Calculated properties

PBE gives ordered Ge$_{0.5}$Si$_{0.5}$O$_{2}$ (P2$_{1}$, #4) an electron effective mass m* of 0.64 m_e.
MACE-MPA-0+D3(BJ) (machine-learned potential) gives Mo2SSe3 (Pmn21) (-2.4% biaxial strain in the (001) plane) a V/N of 19.0 Å^3/atom.